According to r²SCAN, an arsenic-on-bismuth substitution (As_Bi) (site 1 of 3) in monoclinic La6SbBi5 (C2/m, no. 12) (1 out of 15) has a ΔE_sub of -0.81 eV.

At the SCAN+rVV10 level, a gallium-on-manganese substitution (Ga_Mn) in tetragonal RbK2Mn2F7 (I4/mmm, no. 139) (1 out of 4) (remark: not the ground state; doubtful: it includes the strain energy of another functional's geometry) shows a ΔE_sub of 2.58 eV.

At the PBEsol level, a palladium-on-bismuth substitution (Pd_Bi) (site 2 of 2) in rhombohedral barium bismuth oxide (1 out of 8) shows a ΔE_sub of 1.74 eV.

At the r²SCAN level, a plutonium-on-uranium substitution (Pu_U) in tetragonal USbS (P4/nmm, no. 129) (1 out of 8) (remark: doubtful: it includes the strain energy of another functional's geometry) shows a ΔE_sub of -0.93 eV.